Task: estimate the PBE result for N substituting for O (site 1 of 3) in Ta2O5 [Cmmm] (1 in 20) (remark: doubtful: it includes the strain energy of another functional's geometry).
Answer: ΔE_sub 4.9 eV

Q: What does PET-OMAD-S (machine-learned potential) give for Ge substituting for As (8-fold site) in Hf2SiAs3 [P-4m2] (1 in 12)?
A: The ΔE_sub is 0.3 eV.

Task: estimate the PBE result for F-site H in rock-salt LiF (1/27 substitution).
Answer: ΔE_sub 5.2 eV

Q: What does LDA give for W-site Nb (site 3 of 3) in TaW3S4Se4 [P3m1] (1/9 substitution) (remark: doubtful: it includes the strain energy of another functional's geometry)?
A: The ΔE_sub is -1.0 eV.

Q: What does LDA give for Al-site Be (site 3 of 3) in gallium aluminum arsenide GaAlAs2 [P3m1] (1/12 substitution)?
A: The ΔE_sub is 1.0 eV.

Q: What does PBEsol give for vanadium-site Cr in rutile VO2 [P42/mnm] (1/8 substitution)?
A: The ΔE_sub is 1.3 eV.

Task: estimate the PBE result for Y-site Sc in AlB2-type YB2 (1/8 substitution).
Answer: ΔE_sub -0.5 eV

Task: estimate the optB86b-vdW result for S substituting for Bi (site 2 of 2) in Ga4Bi3Sb [I4mm] (1 in 12) (remark: doubtful: it includes the strain energy of another functional's geometry).
Answer: ΔE_sub -0.9 eV

Q: What does PET-OMat-S (machine-learned potential) give for Sn-site Bi (next to 4 Ge) in SnSiGe2 [P3m1] (1/8 substitution)?
A: The ΔE_sub is 0.7 eV.

Q: What does MACE-MPA-0 (machine-learned potential) give for P-site Se (next to 1 Al and 3 In) in In2AlP2Sb [P3m1] (1/8 substitution)?
A: The ΔE_sub is -0.2 eV.

Task: estimate the PBEsol result for Cd substituting for Bi in BiTaN2S [P-6m2] (1 in 6).
Answer: ΔE_sub -0.1 eV

Q: What does SevenNet-0 (machine-learned potential) give for La-site Pr in La2NP [R-3m] (1/14 substitution)?
A: The ΔE_sub is 0.1 eV.